| Formula | System | Method | Remark | Result |
|---|---|---|---|---|
| surface reaction NH3(ads) → NH2(ads) + H(ads) on Cp-covered Mo(110) (2.3 Cp nm⁻²) | 1.75 nm² cell | rev-vdW-DF2 | this method missed its lab check on clean surfaces' barriers | transition-state energy relative to the adsorbed reactant 0.65 eV; E_a,rev (from separately adsorbed products) 1.61 eV |
| the reaction Ru(cyclo[CH2CHCHCHCHCH])(C6H6)* → Ru(C6H6)* + cyclo[CH2CHCHCHCHCH]* on Ru(0001) | - | RPBE//rev-vdW-DF2 | the barrier may be far too high, as the path may not begin at the reactant's lowest pose | transition-state energy relative to the adsorbed reactant 0.09 eV |
| elementary step CO2* → CO* + O* on Si-terminated MoSi2(112) (tetragonal phase) at an initial O* coverage of 7.3 nm⁻² | 1.24 nm² cell | rev-vdW-DF2 | this method missed its lab check on clean surfaces' barriers; the surface itself rearranges; the layer rearranges into a lower form than its reference; the layer has a lower arrangement that the search missed; counts from the reactant's rearranged layer; the top may be too high, as its layer is in a higher form than the reactant's; may include a further rebuilding of the surface; only an estimate, as no saddle converged | transition-state energy relative to the adsorbed reactant 1.05 eV; E_a,rev (from separately adsorbed products) 1.81 eV |
| reaction Ir(acac)3* → Ir(CH3C(O)CC(CH3)O)(acac)2* + H* on Ir(111) precovered with 5.0 O per nm² | 1.61 nm² cell, acac: acetylacetonate | optB88-vdW//rev-vdW-DF2 | the same calculation in rev-vdW-DF2 missed its lab check on clean surfaces' barriers | transition-state energy relative to the adsorbed reactant 0.87 eV; transition-state energy relative to that on the clean surface, both referenced to the gas phase 0.71 eV |